Simulation summary

Ba₃NiO₄ (barium nickel oxide) in R3̄c, sodium-on-nickel substitution, 1 in 4; DFT-PBEsol; length of lattice vector a 7.839 Å; c 16.33 Å; average of the 3 shortest interatomic distances from the doping site 2.135 Å; change in average atomic volume 1.556 %
Hf₂CoSb (hafnium cobalt antimonide) in P2₁/m; DFT-r2SCAN; length of lattice vector a 5.609 Å; b lattice parameter 3.733 Å; c 7.688 Å; crystal density 11.60 g/cc; average nearest-neighbour interatomic distance 2.594 Å; Sb–neighbour distance averaged over the 9 closest atoms 2.893 Å